Simulation summary

crystal, theory, remark, result
non-crystalline Fe81Si5B14, r2SCAN, a learned potential made the glass, harmonic vibrational heat capacity per unit mass at 500 K 0.491 kJ/(kg K); harmonic vibrational heat capacity per unit mass at 600 K 0.499 kJ/(kg K)
amorphous Ti50Si24La13Nb13 oxide, r²SCAN+rVV10, a learned potential made the glass, harmonic vibrational heat capacity per unit mass at 500 K 0.693 kJ/(kg K); harmonic vibrational heat capacity per unit mass at 600 K 0.723 kJ/(kg K)
glassy 62SiO2·8.7Al2O3·17.4MgO·12SrO, r²SCAN+rVV10, a learned potential made the glass, harmonic vibrational heat capacity per unit mass at 100 K 0.262 kJ/(kg K); harmonic vibrational heat capacity per unit mass at 150 K 0.406 kJ/(kg K); harmonic vibrational heat capacity per unit mass at 200 K 0.525 kJ/(kg K); harmonic vibrational heat capacity per unit mass at 250 K 0.622 kJ/(kg K); harmonic vibrational heat capacity per unit mass at room temperature 0.701 kJ/(kg K); harmonic vibrational heat capacity per unit mass at 400 K 0.818 kJ/(kg K)
glassy Ge19Te44S37, r²SCAN+rVV10, a learned potential made the glass; the alloy has partly unmixed, harmonic vibrational heat capacity per unit mass at 500 K 0.296 kJ/(kg K); harmonic vibrational heat capacity per unit mass at 600 K 0.299 kJ/(kg K)
glassy 56ZnO·31.1GeO2·9.3MgO·3.6Ga2O3, r²SCAN+rVV10, a learned potential made the glass, harmonic vibrational heat capacity per unit mass at 500 K 0.606 kJ/(kg K); harmonic vibrational heat capacity per unit mass at 600 K 0.627 kJ/(kg K)
amorphous La49Ti23Zr16Sc12 oxide, r²SCAN+rVV10, a learned potential made the glass, harmonic vibrational heat capacity per unit mass at 100 K 0.186 kJ/(kg K); harmonic vibrational heat capacity per unit mass at 150 K 0.277 kJ/(kg K); harmonic vibrational heat capacity per unit mass at 200 K 0.343 kJ/(kg K); harmonic vibrational heat capacity per unit mass at 250 K 0.390 kJ/(kg K); harmonic vibrational heat capacity per unit mass at room temperature 0.423 kJ/(kg K); harmonic vibrational heat capacity per unit mass at 400 K 0.463 kJ/(kg K)
glassy Al0.65Ca0.19B0.16O0.732N0.449, r²SCAN+rVV10, a learned potential made the glass, harmonic vibrational heat capacity per unit mass at 500 K 0.993 kJ/(kg K); harmonic vibrational heat capacity per unit mass at 600 K 1.05 kJ/(kg K)
"glassy Si85C7H8 (at.%, mass density 2.114 g cm⁻³)", r²SCAN+rVV10, a learned potential made the glass, harmonic vibrational heat capacity per unit mass at 100 K 0.304 kJ/(kg K); harmonic vibrational heat capacity per unit mass at 150 K 0.479 kJ/(kg K); harmonic vibrational heat capacity per unit mass at 200 K 0.608 kJ/(kg K); harmonic vibrational heat capacity per unit mass at 250 K 0.698 kJ/(kg K); harmonic vibrational heat capacity per unit mass at room temperature 0.761 kJ/(kg K); harmonic vibrational heat capacity per unit mass at 400 K 0.840 kJ/(kg K)
"glassy Si91H9 (at.%, mass density 2.364 g cm⁻³)", r²SCAN+rVV10, a learned potential made the glass, harmonic vibrational heat capacity per unit mass at 100 K 0.300 kJ/(kg K); harmonic vibrational heat capacity per unit mass at 150 K 0.464 kJ/(kg K); harmonic vibrational heat capacity per unit mass at 200 K 0.591 kJ/(kg K); harmonic vibrational heat capacity per unit mass at 250 K 0.681 kJ/(kg K); harmonic vibrational heat capacity per unit mass at room temperature 0.744 kJ/(kg K); harmonic vibrational heat capacity per unit mass at 400 K 0.820 kJ/(kg K)
glassy Ge16Te22Se62, r²SCAN+rVV10, a learned potential made the glass, harmonic vibrational heat capacity per unit mass at 500 K 0.277 kJ/(kg K); harmonic vibrational heat capacity per unit mass at 600 K 0.278 kJ/(kg K)
glassy Ge19Si44Te37, r²SCAN+rVV10, a learned potential made the glass, harmonic vibrational heat capacity per unit mass at 500 K 0.326 kJ/(kg K); harmonic vibrational heat capacity per unit mass at 600 K 0.330 kJ/(kg K)
amorphous Nb94Ta6 oxide, r²SCAN+rVV10, a learned potential made the glass; the cells have voids, harmonic vibrational heat capacity per unit mass at 100 K 0.198 kJ/(kg K); harmonic vibrational heat capacity per unit mass at 150 K 0.295 kJ/(kg K); harmonic vibrational heat capacity per unit mass at 200 K 0.370 kJ/(kg K); harmonic vibrational heat capacity per unit mass at 250 K 0.426 kJ/(kg K); harmonic vibrational heat capacity per unit mass at room temperature 0.468 kJ/(kg K); harmonic vibrational heat capacity per unit mass at 400 K 0.523 kJ/(kg K)
glassy Hf0.6Al0.2Zr0.14Si0.06O0.778N0.748, r²SCAN+rVV10, a learned potential made the glass, harmonic vibrational heat capacity per unit mass at 500 K 0.367 kJ/(kg K); harmonic vibrational heat capacity per unit mass at 600 K 0.381 kJ/(kg K)
glassy Ge50S50 (at.%), r²SCAN+rVV10, a learned potential made the glass, harmonic vibrational heat capacity per unit mass at 100 K 0.272 kJ/(kg K); harmonic vibrational heat capacity per unit mass at 150 K 0.351 kJ/(kg K); harmonic vibrational heat capacity per unit mass at 200 K 0.395 kJ/(kg K); harmonic vibrational heat capacity per unit mass at 250 K 0.420 kJ/(kg K); harmonic vibrational heat capacity per unit mass at room temperature 0.435 kJ/(kg K); harmonic vibrational heat capacity per unit mass at 400 K 0.452 kJ/(kg K)
glassy 46.8TiO2·16.9Ta2O5·13Y2O3·23.4ZrO2, r²SCAN+rVV10, a learned potential made the glass, harmonic vibrational heat capacity per unit mass at 100 K 0.168 kJ/(kg K); harmonic vibrational heat capacity per unit mass at 150 K 0.262 kJ/(kg K); harmonic vibrational heat capacity per unit mass at 200 K 0.335 kJ/(kg K); harmonic vibrational heat capacity per unit mass at 250 K 0.390 kJ/(kg K); harmonic vibrational heat capacity per unit mass at room temperature 0.430 kJ/(kg K); harmonic vibrational heat capacity per unit mass at 400 K 0.482 kJ/(kg K)
"glassy Si92H8 (at.%, mass density 2.207 g cm⁻³)", r²SCAN+rVV10, a learned potential made the glass, harmonic vibrational heat capacity per unit mass at 500 K 0.861 kJ/(kg K); harmonic vibrational heat capacity per unit mass at 600 K 0.885 kJ/(kg K)
glassy 69SiO2·31CaO, r²SCAN+rVV10, a learned potential made the glass, harmonic vibrational heat capacity per unit mass at 100 K 0.287 kJ/(kg K); harmonic vibrational heat capacity per unit mass at 150 K 0.438 kJ/(kg K); harmonic vibrational heat capacity per unit mass at 200 K 0.558 kJ/(kg K); harmonic vibrational heat capacity per unit mass at 250 K 0.655 kJ/(kg K); harmonic vibrational heat capacity per unit mass at room temperature 0.734 kJ/(kg K); harmonic vibrational heat capacity per unit mass at 400 K 0.850 kJ/(kg K)
non-crystalline Fe51Co17B32, r2SCAN, a learned potential made the glass, harmonic vibrational heat capacity per unit mass at 500 K 0.548 kJ/(kg K); harmonic vibrational heat capacity per unit mass at 600 K 0.560 kJ/(kg K)
amorphous Hf51Ti35Zr14 oxide, r²SCAN+rVV10, a learned potential made the glass, harmonic vibrational heat capacity per unit mass at 500 K 0.435 kJ/(kg K); harmonic vibrational heat capacity per unit mass at 600 K 0.450 kJ/(kg K)
glassy 78.1SiO2·17.7ZrO2·4.2B2O3, r²SCAN+rVV10, a learned potential made the glass; the cells have voids, harmonic vibrational heat capacity per unit mass at 500 K 0.851 kJ/(kg K); harmonic vibrational heat capacity per unit mass at 600 K 0.905 kJ/(kg K)
glassy Ge5As36Se59, r²SCAN+rVV10, a learned potential made the glass, harmonic vibrational heat capacity per unit mass at 100 K 0.223 kJ/(kg K); harmonic vibrational heat capacity per unit mass at 150 K 0.267 kJ/(kg K); harmonic vibrational heat capacity per unit mass at 200 K 0.288 kJ/(kg K); harmonic vibrational heat capacity per unit mass at 250 K 0.300 kJ/(kg K); harmonic vibrational heat capacity per unit mass at room temperature 0.306 kJ/(kg K); harmonic vibrational heat capacity per unit mass at 400 K 0.313 kJ/(kg K)
glassy Si20Te80 (at.%), r²SCAN+rVV10, a learned potential made the glass, harmonic vibrational heat capacity per unit mass at 500 K 0.227 kJ/(kg K); harmonic vibrational heat capacity per unit mass at 600 K 0.228 kJ/(kg K)
"glassy Si42B58 (at.%, mass density 2.279 g cm⁻³)", r²SCAN+rVV10, a learned potential made the glass, harmonic vibrational heat capacity per unit mass at 100 K 0.259 kJ/(kg K); harmonic vibrational heat capacity per unit mass at 150 K 0.464 kJ/(kg K); harmonic vibrational heat capacity per unit mass at 200 K 0.643 kJ/(kg K); harmonic vibrational heat capacity per unit mass at 250 K 0.788 kJ/(kg K); harmonic vibrational heat capacity per unit mass at room temperature 0.902 kJ/(kg K); harmonic vibrational heat capacity per unit mass at 400 K 1.06 kJ/(kg K)
amorphous Co66B23P11, r2SCAN, a learned potential made the glass, harmonic vibrational heat capacity per unit mass at 100 K 0.221 kJ/(kg K); harmonic vibrational heat capacity per unit mass at 150 K 0.324 kJ/(kg K); harmonic vibrational heat capacity per unit mass at 200 K 0.391 kJ/(kg K); harmonic vibrational heat capacity per unit mass at 250 K 0.435 kJ/(kg K); harmonic vibrational heat capacity per unit mass at room temperature 0.464 kJ/(kg K); harmonic vibrational heat capacity per unit mass at 400 K 0.499 kJ/(kg K)
amorphous Fe56Co20B16Ta8, r2SCAN, a learned potential made the glass, harmonic vibrational heat capacity per unit mass at 500 K 0.400 kJ/(kg K); harmonic vibrational heat capacity per unit mass at 600 K 0.406 kJ/(kg K)
glassy Si8As48Te18Se26, r²SCAN+rVV10, a learned potential made the glass, harmonic vibrational heat capacity per unit mass at 500 K 0.298 kJ/(kg K); harmonic vibrational heat capacity per unit mass at 600 K 0.300 kJ/(kg K)
glassy 50ZrO2·33.7SiO2·16.3Y2O3, r²SCAN+rVV10, a learned potential made the glass, harmonic vibrational heat capacity per unit mass at 500 K 0.605 kJ/(kg K); harmonic vibrational heat capacity per unit mass at 600 K 0.629 kJ/(kg K)
glassy Si0.81Ca0.19O1.455N0.237, r²SCAN+rVV10, a learned potential made the glass, harmonic vibrational heat capacity per unit mass at 100 K 0.256 kJ/(kg K); harmonic vibrational heat capacity per unit mass at 150 K 0.407 kJ/(kg K); harmonic vibrational heat capacity per unit mass at 200 K 0.532 kJ/(kg K); harmonic vibrational heat capacity per unit mass at 250 K 0.637 kJ/(kg K); harmonic vibrational heat capacity per unit mass at room temperature 0.724 kJ/(kg K); harmonic vibrational heat capacity per unit mass at 400 K 0.854 kJ/(kg K)
non-crystalline Fe49Co27B24, r2SCAN, a learned potential made the glass, harmonic vibrational heat capacity per unit mass at 500 K 0.513 kJ/(kg K); harmonic vibrational heat capacity per unit mass at 600 K 0.522 kJ/(kg K)
amorphous C63Si32H5 at 2.841 g/cm³, r²SCAN+rVV10, a learned potential made the glass, harmonic vibrational heat capacity per unit mass at 500 K 1.09 kJ/(kg K); harmonic vibrational heat capacity per unit mass at 600 K 1.18 kJ/(kg K)
amorphous Hf46Al29Ta25 oxide, r²SCAN+rVV10, a learned potential made the glass, harmonic vibrational heat capacity per unit mass at 100 K 0.127 kJ/(kg K); harmonic vibrational heat capacity per unit mass at 150 K 0.193 kJ/(kg K); harmonic vibrational heat capacity per unit mass at 200 K 0.247 kJ/(kg K); harmonic vibrational heat capacity per unit mass at 250 K 0.289 kJ/(kg K); harmonic vibrational heat capacity per unit mass at room temperature 0.321 kJ/(kg K); harmonic vibrational heat capacity per unit mass at 400 K 0.364 kJ/(kg K)
"glassy C95H5 (at.%, mass density 3.254 g cm⁻³)", r²SCAN+rVV10, a learned potential made the glass; the glass is under strong stress, harmonic vibrational heat capacity per unit mass at 100 K 0.0418 kJ/(kg K); harmonic vibrational heat capacity per unit mass at 150 K 0.133 kJ/(kg K); harmonic vibrational heat capacity per unit mass at 200 K 0.270 kJ/(kg K); harmonic vibrational heat capacity per unit mass at 250 K 0.433 kJ/(kg K); harmonic vibrational heat capacity per unit mass at room temperature 0.606 kJ/(kg K); harmonic vibrational heat capacity per unit mass at 400 K 0.931 kJ/(kg K)